Computed values

At the DFT-HSE06 level, Hg₃V₂O₆ (space group P2₁/c) (remark: or more) shows a largest eigenvalue of the HSE06 hole effective mass tensor of 50 m₀.